Calculated properties

With rev-vdW-DF2, we obtain for the reaction Ru(EtCp)(dmpd)* + O* → Ru(CH3C(CH)CHC(CH2)CH3)(EtCp)* + OH* on Ru(10-15) precovered with 5.9 O per nm² (1.69 nm² cell, dmpd: 2,4-dimethylpentadienyl) (remark: this method missed its lab check on clean surfaces' barriers; the barrier may be far too high, as the path may not begin at the reactant's lowest pose; the layer rearranges into a higher form than its reference, and a lower one may exist; the search may have missed a lower arrangement of the layer; the clean surface's cell may differ in width; it binds differently on the clean surface) an energy of the transition state less that on the clean surface, both relative to the gas of 3.66 eV.